Calculated properties

crystal & symmetry & functional & result \\
\hline
rhombohedral Mg$_{4}$ZnSe$_{5}$ & R3m, No. 160 & phonons at Γ and the response to a field (r2SCAN) & static relative permittivity supplied to AMSET 7.3; effective polar optical phonon energy 38 meV \\
orthorhombic Ir$_{2}$HfSi & Cmcm, No. 63 & r2SCAN meta-GGA & shear modulus of elasticity 100 GPa; E-modulus 265 GPa \\